* Ba$_{3}$P$_{4}$Rb$_{6}$S$_{16}$ [I-4c2]: r²SCAN+U ΔSCF, scaled to measurement predicted lowest 4f → 5d excitation energy of Eu²⁺ 2.53 eV
* B2 ZrRu [Pm-3m], (100) surface: PBE surface energy 2.25 J/m²